First-principles data

Crystal, Symmetry, System, Method, E_form [eV]
calcium manganese germanide (CaMn2Ge2), I4/mmm, "neutral missing Mn atom, Mn-rich growth conditions", r2SCAN, 1.43